DFT results

We ran PET-MAD-S 1.6 (machine-learned potential) on LiSrSF (#129) and found that its bulk modulus is 54 GPa.
When Sr4Ag3AuP2Sb2 (Imm2) is calculated with DFT-PBEsol, the bulk modulus is 56 GPa.
We ran DFT-PBEsol on Ag2CuGaF6 (C2/m) and found that its bulk modulus is 55 GPa.
We ran PBEsol+D3(BJ) on ZnCs2Cl4 (#139) and found that its bulk modulus is 26 GPa.
When Al9Pt2Sr (#191) is calculated with MACE-MPA-0 (machine-learned potential), the bulk modulus is 87 GPa.
When Rb2TeF4Br2 (#139) is calculated with vdW-DF3-opt2, the bulk modulus is 17 GPa.
When GaCa3O (#221) is calculated with DFT-PBEsol, the bulk modulus is 55 GPa.
When AlAcLi2Te2SeS (#8) is calculated with DFT-PBEsol, the bulk modulus is 41 GPa.
When ZnCuTiMg (#216) is calculated with SevenNet-l3i5 (machine-learned potential), the bulk modulus is 89 GPa.
When CdCa4 (#87) is calculated with DFT (LDA), the bulk modulus is 23 GPa.
When SnPt2Ca2 (#71) is calculated with DFT-PBEsol, the bulk modulus is 88 GPa.
When YIrP (P-62m) is calculated with PET-OMat-S (machine-learned potential), the bulk modulus is 154 GPa.
When Ge3Si7 (#119) is calculated with DFT-PBEsol, the bulk modulus is 86 GPa.
We ran DFT-PBEsol on HgLi2SiSe2Te2 (#42) and found that its bulk modulus is 32 GPa.
When Ag10PtPd (#12) is calculated with EAM (force field), the bulk modulus is 109 GPa.
We ran HSE06+D3(BJ) on AlAgCOCl4 (#2) and found that its bulk modulus is 10 GPa.
When La3P2S (#164) is calculated with MACE-MPA-0 (machine-learned potential), the bulk modulus is 74 GPa.
When AuCa2B (#160) is calculated with DFT-PBEsol, the bulk modulus is 29 GPa.
We ran DFT (LDA) on K2AuP (Cmcm) and found that its bulk modulus is 30 GPa.
When Fe4Al3 (I4/mmm) is calculated with DFT-PBEsol, the bulk modulus is 133 GPa.
When RhMnCaP2 (#119) is calculated with DFT-HSE06, the bulk modulus is 109 GPa.
We ran SevenNet-0 (machine-learned potential) on Cd2Ba (#227) and found that its bulk modulus is 27 GPa.
We ran DFT (LDA) on AlRbPH (#186) and found that its bulk modulus is 45 GPa.
We ran DFT-HSE06 on Ni2LaBaAs2 (#164) and found that its bulk modulus is 81 GPa.